Calculated properties

Task: estimate the r²SCAN result for BaSrAg$_4$ (space group Immm).
Answer: volume per atom 28.2 A^3/atom